Simulation summary

Calculations on the reaction Mo(CO)6 → Mo(CO)5* + CO* at a full inhibitor layer of butyltrihydroxysilane (bound by Si(nBu)(OH)3 → SiC4H11O3* + ½ H2; 5.4 per nm²), less one molecule per cell, on clean W(110) (A = 1.48 nm² per cell) with optB88-vdW//r2SCAN+rVV10 (remark: not checked against measurements; other bonds change too; the inhibitors move aside, over an unknown barrier; the reference layer relaxed to a lower form) yield a reaction energy (from the separated reactants to the adsorbed products) of 1.13 eV.
Calculations on the reaction CH2C(CH2)NC(CH3)NCCH2* → CH3C(N)NC(CH2)CH2* + CH2C* on Ni-terminated δ-Ni2Si(100) (axes b < a < c) with rev-vdW-DF2 (remark: not checked against measurements) yield a reaction energy (each species adsorbed separately) of 0.01 eV.
With RPBE//rev-vdW-DF2, we obtain for the dissociation of adsorbed CH3NH into adsorbed CH3N and H on the Al/Ni-terminated NiAl(110) surface (remark: not checked against measurements) a reaction energy (each species adsorbed separately) of -0.13 eV.
Calculations on the reaction BuPO3H2 → O2P(OH)Bu* + H* (by O-H scission; BuPO3H2 = butylphosphonic acid) on w-CoO(0001) with a bridging OH density of 5.7 × 10¹⁴ cm⁻² (Co native oxide model) (A = 1.40 nm² per cell) with r2SCAN+rVV10 (remark: not checked against measurements) yield a reaction energy (from the separated reactants to the adsorbed products, with the surface annealed) of -2.90 eV.